{"formula": "NaAl11O17", "sg": "P63/mmc, no. 194", "xc": "HSE06 hybrid DFT", "calculated least direct gap [eV]": 6.47, "density [g/cm³]": 3.22, "energy above competing phases [meV/atom]": 5, "experiment": "band gap 6.0 eV (β-alumina), density 3.25 g/cm³ (β-alumina, 298 K)"}
{"formula": "CaY2C6", "sg": "C2/m, no. 12", "xc": "DFT (PBEsol)", "formation energy [eV/atom]": -0.13}
{"formula": "Li2Ba2MoO6", "sg": "C2/m, no. 12", "xc": "r2SCAN meta-GGA", "quadrupole resonance frequency of ⁷Li [MHz]": 0.242, "quadrupole coupling of ⁷Li [MHz]": 0.484}
{"formula": "GeCN2", "sg": "P2/c", "xc": "HSE06 hybrid DFT", "calculated band gap [eV]": 2.61}
{"formula": "CsPt2Bi2", "sg": "P63/mmc, no. 194", "xc": "r2SCAN meta-GGA", "density [g/cm³]": 10.44, "energy above competing phases [meV/atom]": 80, "cohesive energy [eV/atom]": 3.64, "states at Fermi level [per eV per atom]": 0.44}
{"formula": "α-LiIO3", "xc": "r2SCAN+D4", "formation energy [eV/atom]": -1.04, "experiment": "formation enthalpy -120.31 kcal/mol (298 K)"}
{"formula": "Ho5Ru2Cu3", "sg": "R-3m, no. 166", "xc": "r2SCAN meta-GGA", "density [g/cm³]": 10.32, "energy above competing phases [meV/atom]": 9, "states at Fermi level [per eV per atom]": 0.48}
{"formula": "ZnAu2O4", "sg": "Fddd, no. 70", "xc": "HSE06 hybrid DFT", "calculated least direct gap [eV]": 2.62}
{"formula": "KIrCdH6", "sg": "F-43m", "xc": "vdW-DF3-opt2", "magnetic moment [μB/atom]": 0.00}
{"formula": "CdBr2", "sg": "Pnnm, no. 58", "xc": "HSE06 hybrid DFT", "calculated least direct gap [eV]": 3.20, "experiment": "CdBr2 (R-3m): band gap 4.47 eV"}
{"formula": "C40 TaSi2", "sg": "P6222, no. 180", "xc": "r2SCAN meta-GGA", "root-mean-square Fermi velocity [10⁵ m/s]": 4.91}
{"formula": "KBH4", "sg": "P42/nmc", "xc": "the Bethe-Salpeter equation (on r2SCAN's bands)", "total oscillator strength of the first bright exciton [per nm³]": 2.05, "height of the lowest singlet exciton above the lowest triplet [meV]": 440.9, "best-polarised oscillator strength of the first bright exciton [per nm³]": 3.1, "binding energy of the lowest singlet exciton by the Bethe-Salpeter equation [eV]": 1.434, "height of the first bright exciton above the lowest singlet [meV]": 114}
{"formula": "TlBiF6", "sg": "R-3, no. 148", "xc": "r2SCAN+rVV10", "formation energy [eV/atom]": -2.12}
{"formula": "NaBrCl2", "sg": "R-3m, no. 166", "xc": "r2SCAN meta-GGA", "electronic permittivity by r2SCAN": 3.07}
{"formula": "RbLu2O2F3", "sg": "Cmmm, no. 65", "xc": "r2SCAN meta-GGA", "remark": "without LO-TO splitting", "highest zone-center phonon [cm-1]": 504}
{"formula": "Li2MgBi", "sg": "Fm-3m, no. 225", "xc": "r2SCAN meta-GGA", "formation energy [eV/atom]": -0.35}